PET-MAD-S 1.6 (machine-learned potential) run on HfTaSe2Te2 (P-1), neutral Te vacancy (next to 1 Hf and 2 Ta), 24-atom cell, from the pure elements (remark: doubtful: it includes the strain energy of another functional's geometry) finished: E_form = 2.2 eV
HSE06 run on TiNb2 (I4/mmm), (110) surface, thickness t = 11.5 Å finished: WF = 4.7 eV
rev-vdW-DF2 run on 2H-VS2 (P63/mmc), sheet, 1 layer finished: electronic DOS in a window of about ±0.2 eV centered on the Fermi energy = 0.501 states/eV per atom, spin polarization ratio near the Fermi energy = -24.96 %, maximum local spin moment = 0.793 Bohr magnetons
HSE03 run on Ta3AlC2 MAX phase finished: electronic DOS in a window of about ±0.4 eV centered on the Fermi energy = 0.141 states/eV per atom
r2SCAN run on Co2AgAl4 (R-3m), (11-20) surface, thickness t = 7.0 Å finished: net magnetic moment μ = 0.4 μ_B/atom
LDA run on BaPdLiZn (R3m) finished: electronic DOS in a window of about ±0.4 eV centered on the Fermi energy = 0.574 states/eV per atom
r2SCAN run on Ta2BP (P63/mmc) finished: enthalpy of formation = -0.9 eV/atom
r2SCAN run on LaTaO4 (lanthanum tantalate) (I41/a) finished: enthalpy of formation = -3.6 eV/atom
SevenNet-0+D3(BJ) (machine-learned potential) run on Cs2AsF5 (I4mm), (100) surface, thickness t = 16.5 Å finished: surface formation energy = 0.3 J/m2
HSE06 run on Mg7InSn2 (I4/mmm), (100) surface, thickness t = 7.2 Å finished: electronic DOS in a window of about ±0.2 eV centered on the Fermi energy = 0.254 states/eV per atom
BEEF-vdW run on RuNi2Cu (P4/mmm), (110) surface, thickness t = 7.3 Å (remark: doubtful) finished: electronic DOS in a window of about ±0.2 eV centered on the Fermi energy = 1.382 states/eV per atom
EAM (force field) run on Fe3Co2Pd (P4/mmm) (remark: doubtful: it relaxed to a cell whose proportions differ from the given one's by over 8%) finished: cell volume per atom = 12 Å³ per atom
r2SCAN run on Sc5Pd2As (Fmmm), neutral palladium antisite on the scandium site (11-fold site), 32-atom host supercell finished: electronic DOS in a window of about ±0.4 eV centered on the Fermi energy = 0.807 states/eV per atom
PBEsol run on Be17Hf2 (R-3m), neutral vacant hafnium site, 38-atom host supercell finished: electronic DOS in a window of about ±0.4 eV centered on the Fermi energy = 0.182 states/eV per atom
r²SCAN+rVV10 run on As2Se3 (arsenic triselenide) (C2/m), ruthenium-for-arsenic substitution (6-fold site), substituted fraction x = 1/12 (remark: doubtful: the moment doesn't fit the electron count, so bands are partly filled on this k-mesh) finished: total spin moment m_s of the cell = 0.750 Bohr magnetons, maximum local spin moment = 0.396 Bohr magnetons
CHGNet 0.3.0 (machine-learned potential) run on V2Cr2GaSe8 (Imm2), (110) surface, 5.0 Å film finished: surface formation energy = 0.1 J/m2
r2SCAN run on Y4AuCu2Zn (R-3m), (10-10) surface, thickness t = 4.3 Å finished: WF = 3.1 eV
WC run on ordered Cd0.75Hg0.25Se0.5S0.5 (Amm2) finished: m_e* = 0.05 m_e
PBEsol run on CaAgGa4 (C2/m) finished: bulk modulus B_0 = 63 GPa
HSE06+D3(BJ) run on ordered W0.5Mo0.5Se1.5Te0.5 (Pmm2), sulfur-for-selenium substitution (site 2 of 3), substituted fraction x = 1/12 finished: calculated largest energy gap near the Fermi level = 0.915 eV, calculated HOMO-LUMO gap = 0.915 eV
rSCAN run on AcAuAsH (P3m1), neutral vacant actinium site, 32-atom supercell, referenced to the pure elements (remark: doubtful: it includes the strain energy of another functional's geometry) finished: E_form = 5.6 eV
r2SCAN run on LaIrGe (P63/mmc), neutral H interstitial, 24-atom cell, from the pure elements finished: E_form = -0.3 eV
rMS-RPBEl run on YZr2Ga (Cmcm), (001) surface, thickness t = 8.3 Å finished: electronic DOS in a window of about ±0.2 eV centered on the Fermi energy = 1.138 states/eV per atom
BEEF-vdW run on Y3NiZn2Al3 (P-62m), neutral vacant yttrium site, 27-atom host supercell finished: electronic DOS in a window of about ±0.4 eV centered on the Fermi energy = 0.697 states/eV per atom
HSE06 run on CoRuNi4Cu6 (Cm) finished: calculated band gap E_g = 0.0 eV
PBEsol run on Ta2Ru (I4/mmm), (001) surface, 14.5 Å film finished: surface formation energy = 3.8 J/m2
LDA run on ordered Mg0.2Cd0.2Zn0.6Te (Imm2), (100) surface, thickness t = 8.8 Å finished: surface formation energy = 0.4 J/m2
r2SCAN run on YSc2Cu (Cmcm), (110) surface, 12.7 Å film finished: electronic DOS in a window of about ±0.2 eV centered on the Fermi energy = 1.126 states/eV per atom
r2SCAN run on Rh3Ga (Pmmn) finished: electronic DOS in a window of about ±0.2 eV centered on the Fermi energy = 0.836 states/eV per atom
SevenNet-l3i5+D3(BJ) (machine-learned potential) run on Al2CO (aluminum monoxycarbide) (I-42d), (110) surface, thickness t = 4.7 Å finished: surface formation energy = 2.1 J/m2
PBEsol+D3(BJ) run on ordered Cd0.25Hg0.25Zn0.5Te (Cm), (010) surface, thickness t = 6.6 Å finished: calculated min. direct gap = 1.909 eV
PBEsol run on TiRuSi (Pnma), (100) surface, thickness t = 9.0 Å finished: surface formation energy = 2.8 J/m2